Computed values

a learned potential, harmonic, on a structure that the potential relaxed and DFT didn't run on monoclinic BaMn2O4 (P2_1/m) finished: MLIP-predicted lowest ω_opt(Γ) (< 0 if imaginary) = 76 cm⁻¹, highest Γ-point phonon frequency without LO-TO splitting (machine-learning potential) = 644 cm⁻¹, minimum phonon frequency over cell-doubling q-points with a machine-learned interatomic potential (negative values denote imaginary frequencies) = 43 cm⁻¹, MLIP minimum phonon frequency ω_min (negative if imaginary, otherwise 0) = 0 cm⁻¹, MLIP maximum phonon frequency = 699 cm⁻¹, average phonon frequency from a machine-learning interatomic potential = 332 cm⁻¹
a learned potential, harmonic, on a structure that the potential relaxed and DFT didn't run on rhombohedral Ba2Pd7 (R-3m) finished: MLIP-predicted lowest ω_opt(Γ) (< 0 if imaginary) = 47 cm⁻¹, highest Γ-point phonon frequency without LO-TO splitting (machine-learning potential) = 247 cm⁻¹, minimum phonon frequency over cell-doubling q-points with a machine-learned interatomic potential (negative values denote imaginary frequencies) = 22 cm⁻¹, MLIP minimum phonon frequency ω_min (negative if imaginary, otherwise 0) = 0 cm⁻¹, MLIP maximum phonon frequency = 247 cm⁻¹, average phonon frequency from a machine-learning interatomic potential = 119 cm⁻¹
a learned potential, harmonic, on a structure that the potential relaxed and DFT didn't run on tetragonal Y4Al2O (I4/mmm) finished: MLIP-predicted lowest ω_opt(Γ) (< 0 if imaginary) = 96 cm⁻¹, highest Γ-point phonon frequency without LO-TO splitting (machine-learning potential) = 459 cm⁻¹, minimum phonon frequency over cell-doubling q-points with a machine-learned interatomic potential (negative values denote imaginary frequencies) = 36 cm⁻¹, MLIP minimum phonon frequency ω_min (negative if imaginary, otherwise 0) = 0 cm⁻¹, MLIP maximum phonon frequency = 484 cm⁻¹, average phonon frequency from a machine-learning interatomic potential = 188 cm⁻¹
a learned potential, harmonic, on a structure that the potential relaxed and DFT didn't run on monoclinic InAlTe3 (Cc) finished: MLIP-predicted lowest ω_opt(Γ) (< 0 if imaginary) = 39 cm⁻¹, highest Γ-point phonon frequency without LO-TO splitting (machine-learning potential) = 356 cm⁻¹, minimum phonon frequency over cell-doubling q-points with a machine-learned interatomic potential (negative values denote imaginary frequencies) = 28 cm⁻¹, MLIP minimum phonon frequency ω_min (negative if imaginary, otherwise 0) = 0 cm⁻¹, MLIP maximum phonon frequency = 372 cm⁻¹, average phonon frequency from a machine-learning interatomic potential = 141 cm⁻¹